According to r²SCAN, NiRu4P3 (P63mc) has a ΔEf of -0.6 eV atom⁻¹.